Computed values

Calculations on Ga_{Al} in rhombohedral AlF3 with r2SCAN meta-GGA yield a d_NN(Ga–F) at q = -2 of 2.05 Å and a Ga dopant offset from the lattice site at q = -2 of 0.72 Å.

With r2SCAN meta-GGA, we obtain for Ga on Ca's site in CaF2 (Fm-3m) (remark: this charge state isn't settled) a d_NN(Ga–F) at q = +1 of 1.87 Å, a Ga dopant offset from the lattice site at q = +1 of 0.02 Å, a d_NN(Ga–F) at q = -4 of 2.46 Å and a Ga dopant offset from the lattice site at q = -4 of 1.02 Å.